DFT results

| formula | space group | system | theory | remark | result |
|---|---|---|---|---|---|
| monoclinic PdAs<sub>2</sub> | C2/c | - | DFT-PBEsol | doubtful: the gap is so narrow that the bands may be inverted | electron effective mass 0.10 electron masses |
| rhombohedral EuIrCuZn | R3m | - | DFT (LDA) | - | magnetic moment 1.7 μB per atom |
| tetragonal HfZr<sub>4</sub>Au | P4/mmm | - | PET-OMAD-S (machine-learned potential) | - | formation energy -0.2 eV per atom |
| orthorhombic NbPt | Pmma | +3.6% shear strain between [010] and [001] | DFT-PBEsol | - | lowest optical phonon at the zone centre (negative if imaginary) 89.57 cm⁻¹ |
| rhombohedral Ga<sub>5</sub>Al<sub>2</sub>P<sub>4</sub>As<sub>3</sub> | R3m | - | DFT-PBEsol | - | hole mass (harmonic mean over directions) 0.200 m_e; shear modulus (Hill average) 46.73 GPa; Young's modulus (Hill average) 117.0 GPa; elastic constant C11 149.2 GPa; elastic constant C12 47.45 GPa |
| tetragonal BaMg<sub>2</sub>In<sub>2</sub> | I4/mmm | on the lattice of BaMg2Au2 | DFT (LDA) | - | density of states within about 0.2 eV of the Fermi level 0.618 states/eV per atom |
| tetragonal NiTa<sub>7</sub> | P4/mmm | - | DFT-PBEsol | without LO-TO splitting | highest zone-center phonon 195 cm⁻¹ |
| trigonal Cs<sub>2</sub>NaTa<sub>3</sub>O<sub>9</sub> | P-3m1 | - | MACE-MPA-0+D3(BJ) (machine-learned potential) | - | volume 14 Å³ per atom |